## MoS3Se4TeW3 in Pm, #6
HSEsol results
remark: doubtful: it includes the strain energy of another functional's geometry
ΔE_mix vs. Pm W3MoSe4Te4 and Pm W3MoSe4S4: 9.497 meV atom⁻¹